[HISS] Ge dangling bond (backed by two Ge and one Si) with added OH near the interface of SiO2 on relaxed Si0.25Ge0.75(001), at a depth of 0.5 Å in the Si0.25Ge0.75 from interface 2 (remark: one site in one model; shallow levels aren't counted; a lower structure may be missing): stable charge state q for EF anywhere in the Si0.25Ge0.75 band gap = 0.00 e